Calculated properties

amorphous gallium zinc oxide with an atomic Ga:Zn ratio of 1:1, O atom (neighbours Ga at 1.84 Å (which has 4 O), Zn at 1.99 Å (5 O), Zn at 2.05 Å (4 O), Zn at 2.11 Å (4 O)), pristine, quenched model 7, 1 eV broadening, energies calibrated against the measured ZnO peak by r²SCAN with half a core hole (remark: not checked against measurements; a learned potential made the glass) => O K-edge absorption cross section at the 1st of 2 peaks 1.24 Mb, σ$_{peak}$ (O K-edge, 2nd of 2 peaks) 0.87 Mb
low-density amorphous structure of InGaZnO$_4$ at 4.75 grams per cubic centimetre, O atom (neighbours Ga at 1.84 Å (which has 4 O), In at 2.12 Å (5 O), In at 2.12 Å (5 O)), pristine, quenched model 5, 1 eV broadening, energies calibrated against the measured ZnO peak by LAK with a full core hole on r²SCAN geometries (remark: not checked against measurements; a learned potential made the glass) => height of the only peak in the O K-edge absorption cross-section 1.69 Mb
amorphous indium zinc oxide with an atomic In:Zn ratio of 2:1, O atom (neighbours Zn at 1.96 Å (which has 4 O), In at 2.04 Å (5 O), In at 2.13 Å (6 O)), pristine, quenched model 6, 1 eV broadening, energies calibrated against the measured ZnO peak by r²SCAN with half a core hole (remark: not checked against measurements; a learned potential made the glass) => O K-edge absorption cross section at the 1st of 3 peaks 0.96 Mb, σ$_{peak}$ (O K-edge, 2nd of 3 peaks) 1.18 Mb, O K-edge XAS peak height (absolute cross section, 3rd of 3 peaks) 0.44 Mb
a-In–Ga–Zn–O with cation ratio In:Ga:Zn = 2:1:1, O atom (neighbours Ga at 1.82 Å (which has 5 O), In at 2.15 Å (6 O), In at 2.30 Å (6 O), In at 2.53 Å (6 O)), pristine, quenched model 8, 1 eV broadening, energies calibrated against the measured ZnO peak by LAK with a full core hole on r²SCAN geometries (remark: not checked against measurements; a learned potential made the glass) => O K-edge absorption cross section at the 1st of 3 peaks 1.14 Mb, σ$_{peak}$ (O K-edge, 2nd of 3 peaks) 0.74 Mb, O K-edge XAS peak height (absolute cross section, 3rd of 3 peaks) 0.40 Mb